DFT results

We ran r²SCAN+rVV10 on a vanadium dopant on an As site in monoclinic arsenic(III) selenide (space group P2_1/c) (occupying 4e with 3 Se neighbours at an average 2.42 Å) and found that its Bader charge of the V atom (defect charge +1) is 1.40 e, its Bader charge of the V atom (defect charge 0) is 1.34 e and its Bader charge of the V atom (defect charge -1) is 1.21 e.